DFT results

Task: estimate the r2SCAN+rVV10 result for face-centered cubic silver(110) grown on triclinic In4Sn3O12(001).
Answer: minimum interfacial distance 2.23 Å and interface dipole -0.894 eV

Task: estimate the r2SCAN meta-GGA result for gadolinium molybdate (Gd2Mo3O12) (space group P-42_1m).
Answer: lattice mismatch strain on Ge(001) (best symmetry-preserving match) 7.9 %, lattice mismatch strain with Ge(001) for the best simple match that retains symmetry 7.9 % and in-plane strain for the best simple epitaxial match to the germanium (001) substrate 7.9 %

Task: estimate the r2SCAN+rVV10 result for hexagonal yttrium disilicide (10-11) grown on body-centered cubic potassium(100).
Answer: work of separation per unit area 0.687 J m-2, minimum interfacial distance 3.24 Å and Φ(YSi2) − Φ(K) 1.91 eV

Task: estimate the r2SCAN+rVV10 with HSE06 band edges result for α-Ta(110)/tetragonal BaAu2O4(110), fit 3 (remark: this method failed a lab check: a barrier's change between two metals on one substrate).
Answer: φBn 0.901 eV and φBp 2.10 eV

Q: What does r2SCAN+rVV10 give for rhombohedral alumina(0001) grown on hexagonal molybdenum disulfide (0001)?
A: The work of separation per unit area is 0.436 J m-2, the minimum interfacial distance is 2.77 Å and the interface dipole is 0.626 eV.

Q: What does r2SCAN+rVV10 with HSE06 band edges give for hexagonal sodium phosphide (0001) on hexagonal molybdenum ditelluride (0001)?
A: The valence band offset of Na3P with respect to MoTe2 is 0.778 eV and the conduction band offset of Na3P with respect to MoTe2 is 0.727 eV.

Task: estimate the r2SCAN+rVV10 with HSE06 band edges result for magnesium titanate (0001) with a tantalum(110) overlayer.
Answer: φBn 0.482 eV

Q: What does r2SCAN+rVV10 give for tetragonal K2HgO2(001) grown on monoclinic InGa3N4(010) [wurtzite (11-20)]?
A: The work of separation per unit area is 0.867 J m-2, the minimum interfacial distance is 2.15 Å and the interface dipole is -2.85 eV.

Q: What does r2SCAN meta-GGA give for Y5Si3 (space group P6_3/mcm)?
A: The shear modulus is 57 GPa and the Young's modulus is 136 GPa.

Task: estimate the r2SCAN+rVV10 result for orthorhombic TiP2S6(100) grown on orthorhombic zinc germanium nitride (010).
Answer: work of separation per unit area 0.650 J m-2, minimum interfacial distance 1.64 Å and interface dipole -0.250 eV

Q: What does HSE06 + SOC give for the Al0.9375In0.0625As/Zn0.5Mg0.5S0.875Se0.125 interface on GaAs(110)?
A: The valence band offset of Al0.9375In0.0625As with respect to Zn0.5Mg0.5S0.875Se0.125 is 1.54 eV, the calculated energy gap of Al0.9375In0.0625As is 1.90 eV and the calculated energy gap of Zn0.5Mg0.5S0.875Se0.125 is 3.45 eV.

Task: estimate the r2SCAN+rVV10 with HSE06 band edges result for tetragonal Si3Ge(110) [diamond structure (100)] on cubic silver chloride (100).
Answer: valence band offset of Si3Ge with respect to AgCl 1.13 eV and conduction band offset of Si3Ge with respect to AgCl -0.404 eV